Crystal	Symmetry	System	Functional	Remark	Result
CdIn₄SSb₄	R3m, rhombohedral	(112̄0) slab, film thickness 4.5 Å	r2SCAN	-	mean distance to the nearest neighbour 2.686 Å; distance between the film's outermost nuclei 3.131 Å; shortest distance between two atoms 2.455 Å
Bi₂Ge₂S₂Te₃	R3m, rhombohedral	point defect As_{Te} (next to 3 Ge), with 8.33% arsenic	HSE06	-	calculated widest gap near the Fermi level 0.475 eV; calculated gap between filled and empty levels 0.000 eV
Cd2SnO4	Pbam	Co substituting for Cd, 1 in 8	GW (G0W0 from r2SCAN)	-	calculated gap between filled and empty levels 0.654 eV
Zr4C3O	Cmmm	P substituting for O, 1 in 4	WC	doubtful: it includes the strain energy of another functional's geometry	substitution energy 4.53 eV
Au₂CaSr₂	P4/mbm, tetragonal	point defect Sc_{Ca}, 1 of 6 replaced	HSEsol	-	density of states within about 0.4 eV of the Fermi level 0.525 states/eV per atom
CdHgMgS₃	Imm2, orthorhombic	-	PET-OMat-S (machine-learned potential)	-	formation energy -0.73 eV per atom
FeGaRhZr	F4̄3m, cubic	(110) slab, film thickness 6.5 Å	PBEsol	doubtful	surface energy 2.09 J/m²
ZrAgZn2	Fm-3m	Mg substituting for Zn, 1 in 16	HISS	-	density of states within about 0.4 eV of the Fermi level 0.327 states/eV per atom
AgBrO₂Sr₂	R3̄m, rhombohedral	(112̄0) slab, film thickness 6.0 Å	r2SCAN	-	calculated band gap 2.35 eV
AsTeU	P4/nmm, tetragonal	(100) slab, film thickness 8.1 Å	r2SCAN	-	density of states within about 0.2 eV of the Fermi level 0.619 states/eV per atom; spin polarisation near the Fermi level 54.26 %; largest spin moment on one atom 2.394 μB
NbO₅Ta	C2, monoclinic	point defect H_{O} (site 1 of 6), 1 of 20 replaced	SevenNet-0+D3(BJ) (machine-learned potential)	-	substitution energy 4.13 eV
AlCTa₂ MAX phase	-	point defect Zr_{Ta}, with 25% zirconium	WC	-	density of states within about 0.4 eV of the Fermi level 0.335 states/eV per atom